Relaxed structures from a DFT study of an uncharged 180° domain wall in an SnS-type monolayer of PbSnS2 (Sn and S above, Pb and S below)

They can include metastable forms, forms that only their symmetry keeps from distorting, and reference structures, such as a clean host or a free molecule. Many lattices were held, and may come from another functional.

A free-standing sheet (6 Pb, 12 S and 6 Sn atoms), relaxed in r2SCAN+rVV10:
24
Lattice="4.2462 0 0 0 24.5739 0 0 0 17" pbc="T T F"
Pb 2.367 2.053 7.053
Pb 2.428 6.143 7.062
Pb 2.367 10.234 7.053
Pb 2.266 14.339 7.053
Pb 2.204 18.43 7.062
Pb 2.266 22.521 7.053
S 0.193 0 7.362
S 0.227 4.096 7.391
S 0.227 8.191 7.391
S 0.193 12.287 7.362
S 0.159 16.383 7.391
S 0.159 20.478 7.391
S 2.298 2.029 9.68
S 2.296 6.143 9.693
S 2.298 10.258 9.68
S 2.334 14.315 9.68
S 2.336 18.43 9.693
S 2.334 22.545 9.68
Sn 0.193 0 9.925
Sn 0.193 12.287 9.925
Sn 0.469 4.09 9.953
Sn 0.469 8.197 9.953
Sn 4.163 16.377 9.953
Sn 4.163 20.484 9.953

A free-standing sheet (6 Pb, 12 S and 6 Sn atoms), relaxed in r2SCAN+rVV10:
24
Lattice="4.2462 0 0 0 24.5739 0 0 0 17" pbc="T T F"
Pb 2.388 2.048 7.039
Pb 2.388 6.143 7.039
Pb 2.388 10.239 7.039
Pb 2.388 14.335 7.039
Pb 2.388 18.43 7.039
Pb 2.388 22.526 7.039
S 0.094 0 7.397
S 0.094 4.096 7.397
S 0.094 8.191 7.397
S 0.094 12.287 7.397
S 0.094 16.383 7.397
S 0.094 20.478 7.397
S 2.153 2.048 9.667
S 2.153 6.143 9.667
S 2.153 10.239 9.667
S 2.153 14.335 9.667
S 2.153 18.43 9.667
S 2.153 22.526 9.667
Sn 0.384 0 9.962
Sn 0.384 4.096 9.962
Sn 0.384 8.191 9.962
Sn 0.384 12.287 9.962
Sn 0.384 16.383 9.962
Sn 0.384 20.478 9.962

A free-standing sheet (6 Pb, 12 S and 6 Sn atoms), relaxed in r2SCAN+rVV10:
24
Lattice="4.2462 0 0 0 24.5739 0 0 0 17" pbc="T T F"
Pb 2.334 2.05 7.048
Pb 2.298 14.337 7.048
Pb 2.419 6.147 7.06
Pb 2.398 10.235 7.057
Pb 2.213 18.434 7.06
Pb 2.234 22.522 7.057
S 0.176 -0.001 7.368
S 0.22 4.096 7.38
S 0.23 8.191 7.398
S 0.21 12.286 7.368
S 0.166 16.383 7.38
S 0.156 20.478 7.398
S 2.308 2.039 9.675
S 2.294 6.134 9.691
S 2.293 10.256 9.686
S 2.324 14.325 9.675
S 2.338 18.421 9.691
S 2.339 22.543 9.686
Sn 0.06 0.005 9.931
Sn 0.417 4.089 9.942
Sn 0.326 12.292 9.931
Sn 4.215 16.376 9.942
Sn 0.492 8.194 9.959
Sn 4.14 20.481 9.959

A free-standing sheet (6 Pb, 12 S and 6 Sn atoms), relaxed in r2SCAN+rVV10:
24
Lattice="4.2462 0 0 0 24.5739 0 0 0 17" pbc="T T F"
Pb 2.316 2.048 7.047
Pb 2.316 14.335 7.047
Pb 2.412 6.15 7.059
Pb 2.412 10.233 7.059
Pb 2.22 18.437 7.059
Pb 2.22 22.52 7.059
S 0.215 4.098 7.372
S 0.231 8.191 7.403
S 0.215 12.284 7.372
S 0.171 16.385 7.372
S 0.155 20.478 7.403
S 0.171 24.571 7.372
S 2.316 2.048 9.672
S 2.294 6.13 9.689
S 2.294 10.253 9.689
S 2.316 14.335 9.672
S 2.338 18.417 9.689
S 2.338 22.54 9.689
Sn 0.009 0.006 9.935
Sn 0.377 4.09 9.935
Sn 0.377 12.293 9.935
Sn 0.009 16.377 9.935
Sn 0.5 8.191 9.964
Sn 4.132 20.478 9.964

A free-standing sheet (10 Pb, 20 S and 10 Sn atoms), relaxed in r2SCAN+rVV10:
40
Lattice="4.2462 0 0 0 40.9565 0 0 0 17" pbc="T T F"
Pb 2.383 2.055 7.03
Pb 2.383 18.423 7.03
Pb 2.249 22.533 7.03
Pb 2.249 38.901 7.03
Pb 2.491 6.149 7.059
Pb 2.52 10.239 7.07
Pb 2.491 14.329 7.059
Pb 2.141 26.627 7.059
Pb 2.112 30.717 7.07
Pb 2.141 34.807 7.059
S 0.193 0 7.338
S 0.193 20.478 7.338
S 0.23 4.097 7.381
S 0.242 8.192 7.418
S 0.242 12.286 7.418
S 0.23 16.381 7.381
S 0.156 24.575 7.381
S 0.144 28.67 7.418
S 0.144 32.765 7.418
S 0.156 36.859 7.381
S 2.298 2.024 9.656
S 2.301 6.129 9.688
S 2.305 10.239 9.7
S 2.301 14.349 9.688
S 2.298 18.455 9.656
S 2.334 22.502 9.656
S 2.331 26.608 9.688
S 2.327 30.717 9.7
S 2.331 34.827 9.688
S 2.334 38.933 9.656
Sn 0.193 0 9.904
Sn 0.481 4.083 9.944
Sn 0.481 16.395 9.944
Sn 0.193 20.478 9.904
Sn 4.151 24.561 9.944
Sn 4.151 36.874 9.944
Sn 0.531 8.187 9.981
Sn 0.531 12.292 9.981
Sn 4.102 28.665 9.981
Sn 4.102 32.77 9.981

A free-standing sheet (10 Pb, 20 S and 10 Sn atoms), relaxed in r2SCAN+rVV10:
40
Lattice="4.2462 0 0 0 40.9565 0 0 0 17" pbc="T T F"
Pb 2.388 2.048 7.039
Pb 2.388 6.143 7.039
Pb 2.388 10.239 7.039
Pb 2.388 14.335 7.039
Pb 2.388 18.43 7.039
Pb 2.388 22.526 7.039
Pb 2.388 26.622 7.039
Pb 2.388 30.717 7.039
Pb 2.388 34.813 7.039
Pb 2.388 38.909 7.039
S 0.094 0 7.397
S 0.094 4.096 7.397
S 0.094 8.191 7.397
S 0.094 12.287 7.397
S 0.094 16.383 7.397
S 0.094 20.478 7.397
S 0.094 24.574 7.397
S 0.094 28.67 7.397
S 0.094 32.765 7.397
S 0.094 36.861 7.397
S 2.153 2.048 9.667
S 2.153 6.143 9.667
S 2.153 10.239 9.667
S 2.153 14.335 9.667
S 2.153 18.43 9.667
S 2.153 22.526 9.667
S 2.153 26.622 9.667
S 2.153 30.717 9.667
S 2.153 34.813 9.667
S 2.153 38.909 9.667
Sn 0.384 0 9.962
Sn 0.384 4.096 9.962
Sn 0.384 8.191 9.962
Sn 0.384 12.287 9.962
Sn 0.384 16.383 9.962
Sn 0.384 20.478 9.962
Sn 0.384 24.574 9.962
Sn 0.384 28.67 9.962
Sn 0.384 32.765 9.962
Sn 0.384 36.861 9.962

A free-standing sheet (10 Pb, 20 S and 10 Sn atoms), relaxed in r2SCAN+rVV10:
40
Lattice="4.2462 0 0 0 40.9565 0 0 0 17" pbc="T T F"
Pb 2.342 2.051 7.031
Pb 2.422 18.424 7.042
Pb 2.291 22.529 7.031
Pb 2.21 38.902 7.042
Pb 2.465 6.149 7.051
Pb 2.515 10.241 7.063
Pb 2.504 14.333 7.06
Pb 2.167 26.628 7.051
Pb 2.117 30.719 7.063
Pb 2.128 34.811 7.06
S 0.176 -0.001 7.351
S 0.222 4.096 7.368
S 0.238 8.191 7.407
S 0.241 12.287 7.415
S 0.235 16.383 7.396
S 0.211 20.477 7.351
S 0.164 24.574 7.368
S 0.148 28.669 7.407
S 0.145 32.765 7.415
S 0.151 36.861 7.396
S 2.308 2.036 9.656
S 2.296 6.126 9.679
S 2.303 10.236 9.693
S 2.302 14.342 9.69
S 2.294 18.453 9.669
S 2.324 22.514 9.656
S 2.336 26.604 9.679
S 2.329 30.714 9.693
S 2.33 34.82 9.69
S 2.338 38.932 9.669
Sn 0.059 0.006 9.916
Sn 0.428 4.085 9.932
Sn 0.327 20.484 9.916
Sn 4.204 24.563 9.932
Sn 0.523 8.185 9.971
Sn 0.53 12.289 9.979
Sn 0.509 16.392 9.959
Sn 4.109 28.664 9.971
Sn 4.102 32.767 9.979
Sn 4.123 36.87 9.959

A free-standing sheet (10 Pb, 20 S and 10 Sn atoms), relaxed in r2SCAN+rVV10:
40
Lattice="4.2462 0 0 0 40.9565 0 0 0 17" pbc="T T F"
Pb 2.316 2.048 7.027
Pb 2.445 6.152 7.045
Pb 2.445 18.422 7.045
Pb 2.316 22.526 7.027
Pb 2.187 26.63 7.045
Pb 2.187 38.9 7.045
Pb 2.512 10.241 7.065
Pb 2.512 14.332 7.065
Pb 2.12 30.72 7.065
Pb 2.12 34.811 7.065
S 0.169 -0.002 7.356
S 0.217 4.097 7.356
S 0.237 8.192 7.404
S 0.241 12.287 7.419
S 0.237 16.382 7.404
S 0.217 20.477 7.356
S 0.169 24.576 7.356
S 0.149 28.67 7.404
S 0.145 32.765 7.419
S 0.149 36.86 7.404
S 2.316 2.048 9.651
S 2.294 6.123 9.673
S 2.303 10.234 9.694
S 2.303 14.34 9.694
S 2.294 18.451 9.673
S 2.316 22.526 9.651
S 2.338 26.601 9.673
S 2.329 30.712 9.694
S 2.329 34.819 9.694
S 2.338 38.93 9.673
Sn 0.001 0.009 9.92
Sn 0.385 4.087 9.92
Sn 0.385 20.487 9.92
Sn 0.001 24.565 9.92
Sn 0.519 8.183 9.967
Sn 0.531 12.287 9.983
Sn 0.519 16.391 9.967
Sn 4.113 28.661 9.967
Sn 4.101 32.765 9.983
Sn 4.113 36.869 9.967

A free-standing sheet (6 Pb, 12 S and 6 Sn atoms), relaxed in PBEsol:
24
Lattice="4.1421 0 0 0 24.6482 0 0 0 17" pbc="T T F"
Pb 2.275 2.054 7.093
Pb 2.275 6.162 7.093
Pb 2.275 10.27 7.093
Pb 2.275 14.378 7.093
Pb 2.275 18.486 7.093
Pb 2.275 22.594 7.093
S 0.147 0 7.335
S 0.147 4.108 7.335
S 0.147 8.216 7.335
S 0.147 12.324 7.335
S 0.147 16.432 7.335
S 0.147 20.54 7.335
S 2.181 2.054 9.734
S 2.181 6.162 9.734
S 2.181 10.27 9.734
S 2.181 14.378 9.734
S 2.181 18.486 9.734
S 2.181 22.594 9.734
Sn 0.293 0 9.907
Sn 0.293 4.108 9.907
Sn 0.293 8.216 9.907
Sn 0.293 12.324 9.907
Sn 0.293 16.432 9.907
Sn 0.293 20.54 9.907

A free-standing sheet (6 Pb, 12 S and 6 Sn atoms), relaxed in PBEsol:
24
Lattice="4.1421 0 0 0 24.6482 0 0 0 17" pbc="T T F"
Pb 2.259 2.054 7.1
Pb 2.259 6.162 7.099
Pb 2.259 10.271 7.099
Pb 2.259 14.378 7.1
Pb 2.26 18.486 7.099
Pb 2.26 22.595 7.099
S 0.189 0 7.329
S 0.188 4.108 7.329
S 0.187 8.216 7.327
S 0.188 12.325 7.329
S 0.189 16.432 7.329
S 0.189 20.54 7.327
S 2.259 2.054 9.741
S 2.258 6.162 9.74
S 2.258 10.27 9.74
S 2.259 14.378 9.741
S 2.261 18.486 9.74
S 2.261 22.594 9.74
Sn 0.19 0 9.901
Sn 0.187 4.108 9.901
Sn 0.186 8.216 9.899
Sn 0.187 12.324 9.901
Sn 0.19 16.432 9.901
Sn 0.191 20.54 9.899

A free-standing sheet (10 Pb, 20 S and 10 Sn atoms), relaxed in PBEsol:
40
Lattice="4.1421 0 0 0 41.0804 0 0 0 17" pbc="T T F"
Pb 2.274 2.054 7.093
Pb 2.274 6.162 7.093
Pb 2.274 10.27 7.093
Pb 2.274 14.378 7.093
Pb 2.274 18.486 7.093
Pb 2.274 22.594 7.093
Pb 2.274 26.702 7.093
Pb 2.274 30.81 7.093
Pb 2.274 34.918 7.093
Pb 2.274 39.026 7.093
S 0.146 0 7.334
S 0.146 4.108 7.334
S 0.146 8.216 7.334
S 0.146 12.324 7.334
S 0.146 16.432 7.334
S 0.146 20.54 7.334
S 0.146 24.648 7.334
S 0.146 28.756 7.334
S 0.146 32.864 7.334
S 0.146 36.972 7.334
S 2.181 2.054 9.734
S 2.181 6.162 9.734
S 2.181 10.27 9.734
S 2.181 14.378 9.734
S 2.181 18.486 9.734
S 2.181 22.594 9.734
S 2.181 26.702 9.734
S 2.181 30.81 9.734
S 2.181 34.918 9.734
S 2.181 39.026 9.734
Sn 0.293 0 9.907
Sn 0.293 4.108 9.907
Sn 0.293 8.216 9.907
Sn 0.293 12.324 9.907
Sn 0.293 16.432 9.907
Sn 0.293 20.54 9.907
Sn 0.293 24.648 9.907
Sn 0.293 28.756 9.907
Sn 0.293 32.864 9.907
Sn 0.293 36.972 9.907

A free-standing sheet (10 Pb, 20 S and 10 Sn atoms), relaxed in PBEsol:
40
Lattice="4.1421 0 0 0 41.0804 0 0 0 17" pbc="T T F"
Pb 2.259 2.054 7.095
Pb 2.29 6.162 7.097
Pb 2.304 10.271 7.102
Pb 2.304 14.378 7.102
Pb 2.29 18.486 7.097
Pb 2.259 22.594 7.095
Pb 2.229 26.703 7.097
Pb 2.214 30.811 7.102
Pb 2.214 34.918 7.102
Pb 2.229 39.026 7.097
S 0.182 0 7.324
S 0.194 4.108 7.324
S 0.203 8.216 7.33
S 0.206 12.324 7.336
S 0.203 16.432 7.33
S 0.194 20.54 7.324
S 0.182 24.648 7.324
S 0.174 28.757 7.33
S 0.17 32.864 7.336
S 0.174 36.972 7.33
S 2.259 2.054 9.735
S 2.252 6.157 9.738
S 2.249 10.267 9.743
S 2.249 14.381 9.743
S 2.252 18.491 9.738
S 2.259 22.594 9.735
S 2.266 26.697 9.738
S 2.27 30.807 9.743
S 2.27 34.921 9.743
S 2.266 39.031 9.738
Sn 0.146 0.002 9.897
Sn 0.231 4.106 9.897
Sn 0.294 8.213 9.903
Sn 0.32 12.324 9.909
Sn 0.294 16.435 9.903
Sn 0.231 20.542 9.897
Sn 0.146 24.646 9.897
Sn 0.083 28.753 9.903
Sn 0.057 32.864 9.909
Sn 0.083 36.975 9.903

A free-standing sheet (6 Pb, 12 S and 6 Sn atoms), relaxed in LDA:
24
Lattice="4.0902 0 0 0 24.4035 0 0 0 17" pbc="T T F"
Pb 2.242 2.034 7.081
Pb 2.242 6.101 7.081
Pb 2.242 10.168 7.081
Pb 2.242 14.235 7.081
Pb 2.242 18.303 7.081
Pb 2.242 22.37 7.081
S 0.149 0 7.362
S 0.149 4.067 7.362
S 0.149 8.134 7.362
S 0.149 12.202 7.362
S 0.149 16.269 7.362
S 0.149 20.336 7.362
S 2.169 2.034 9.71
S 2.169 6.101 9.71
S 2.169 10.168 9.71
S 2.169 14.235 9.71
S 2.169 18.303 9.71
S 2.169 22.37 9.71
Sn 0.274 0 9.919
Sn 0.274 4.067 9.919
Sn 0.274 8.134 9.919
Sn 0.274 12.202 9.919
Sn 0.274 16.269 9.919
Sn 0.274 20.336 9.919

A free-standing sheet (6 Pb, 12 S and 6 Sn atoms), relaxed in LDA:
24
Lattice="4.0902 0 0 0 24.4035 0 0 0 17" pbc="T T F"
Pb 2.231 2.034 7.087
Pb 2.231 6.101 7.087
Pb 2.231 10.168 7.087
Pb 2.231 14.235 7.087
Pb 2.231 18.302 7.087
Pb 2.231 22.37 7.087
S 0.186 0 7.357
S 0.186 4.067 7.357
S 0.186 8.134 7.356
S 0.186 12.202 7.357
S 0.186 16.269 7.357
S 0.186 20.336 7.356
S 2.231 2.034 9.716
S 2.23 6.101 9.715
S 2.23 10.168 9.715
S 2.231 14.235 9.716
S 2.232 18.303 9.715
S 2.232 22.37 9.715
Sn 0.187 0 9.913
Sn 0.185 4.067 9.913
Sn 0.185 8.134 9.912
Sn 0.185 12.202 9.913
Sn 0.187 16.269 9.913
Sn 0.187 20.336 9.912

A free-standing sheet (10 Pb, 20 S and 10 Sn atoms), relaxed in LDA:
40
Lattice="4.0902 0 0 0 40.6724 0 0 0 17" pbc="T T F"
Pb 2.242 2.034 7.082
Pb 2.242 6.101 7.082
Pb 2.242 10.168 7.082
Pb 2.242 14.235 7.082
Pb 2.242 18.303 7.082
Pb 2.242 22.37 7.082
Pb 2.242 26.437 7.082
Pb 2.242 30.504 7.082
Pb 2.242 34.572 7.082
Pb 2.242 38.639 7.082
S 0.149 0 7.361
S 0.149 4.067 7.361
S 0.149 8.134 7.361
S 0.149 12.202 7.361
S 0.149 16.269 7.361
S 0.149 20.336 7.361
S 0.149 24.403 7.361
S 0.149 28.471 7.361
S 0.149 32.538 7.361
S 0.149 36.605 7.361
S 2.169 2.034 9.71
S 2.169 6.101 9.71
S 2.169 10.168 9.71
S 2.169 14.235 9.71
S 2.169 18.303 9.71
S 2.169 22.37 9.71
S 2.169 26.437 9.71
S 2.169 30.504 9.71
S 2.169 34.572 9.71
S 2.169 38.639 9.71
Sn 0.274 0 9.919
Sn 0.274 4.067 9.919
Sn 0.274 8.134 9.919
Sn 0.274 12.202 9.919
Sn 0.274 16.269 9.919
Sn 0.274 20.336 9.919
Sn 0.274 24.403 9.919
Sn 0.274 28.471 9.919
Sn 0.274 32.538 9.919
Sn 0.274 36.605 9.919

A free-standing sheet (10 Pb, 20 S and 10 Sn atoms), relaxed in LDA:
40
Lattice="4.0902 0 0 0 40.6724 0 0 0 17" pbc="T T F"
Pb 2.231 2.034 7.088
Pb 2.24 6.102 7.088
Pb 2.246 10.168 7.089
Pb 2.246 14.235 7.089
Pb 2.24 18.302 7.088
Pb 2.231 22.37 7.088
Pb 2.222 26.438 7.088
Pb 2.216 30.505 7.089
Pb 2.216 34.571 7.089
Pb 2.222 38.638 7.088
S 0.184 0 7.354
S 0.188 4.068 7.354
S 0.191 8.135 7.355
S 0.192 12.202 7.356
S 0.191 16.269 7.355
S 0.188 20.336 7.354
S 0.184 24.404 7.354
S 0.181 28.471 7.355
S 0.179 32.538 7.356
S 0.181 36.605 7.355
S 2.231 2.034 9.716
S 2.231 6.101 9.716
S 2.229 10.168 9.717
S 2.229 14.236 9.717
S 2.231 18.303 9.716
S 2.231 22.37 9.716
S 2.231 26.437 9.716
S 2.233 30.504 9.717
S 2.233 34.572 9.717
S 2.231 38.639 9.716
Sn 0.172 0 9.911
Sn 0.2 4.067 9.911
Sn 0.22 8.134 9.913
Sn 0.232 12.202 9.914
Sn 0.22 16.269 9.913
Sn 0.2 20.336 9.911
Sn 0.172 24.403 9.911
Sn 0.151 28.471 9.913
Sn 0.14 32.538 9.914
Sn 0.151 36.605 9.913
